Calculated properties

Crystal & Theory & Result \\
\hline
Ti(N(CH3)2)2Cl2 adsorbed on Al-terminated γ-TiAl(110) & rev-vdW-DF2 & d(Ti–Cl) in the adsorbate 2.39 Å \\
TiCp(NH)Cl adsorbed on N/Ti-terminated TiN(100) & rev-vdW-DF2 & d(Ti–Cl) in the adsorbate 2.39 Å; d(Ti–N) in the adsorbate 1.84 Å \\